With r2SCAN, we obtain for intermetallic Pt2HfSn in P63/mmc, hexagonal a magnetic moment per atom of 0.00 μB/atom.
With PBE, we obtain for Lu2CuBeO5 in P4/nmm a magnetic moment per atom of 0.00 μB/atom.